PET-OMAD-S (machine-learned potential) predicts that Nb3TaAs2Sb2 (Cm) has a wavenumber of the lowest-lying optical phonon at the Brillouin zone centre (negative if imaginary) of 89.11 cm^-1.